Calculated properties

SrCdCu4O6 (Pmm2)
functional: SevenNet-0 (machine-learned potential)
remark: without LO-TO splitting
maximum zone-center phonon frequency (no LO-TO splitting): 564 cm-1